Computed values

We ran B3LYP-D4/C-PCM on the second intermediate in the aqueous cleavage of the Ge-O bond of Ge(OH)3-OH by HF (3 further explicit waters, etchant at 1 mol/L, associative path; at this point: adduct) and found that its ∠(new ligand–central atom–leaving group) is 178 degrees. When the second intermediate in the aqueous cleavage of the Ti-O bond of TiF3-OTi(OH)3 (a cluster model of TiO2) by HCl (3 further explicit waters, etchant at 1 mol/L, its parts already together, a path on which the metal first binds the new group; at this point: with the bond whole and a new group other than water on the metal) is calculated with B3LYP-D4/C-PCM (remark: a structure keeps a stray imaginary mode), the ∠(new ligand–central atom–leaving group) is 169 degrees.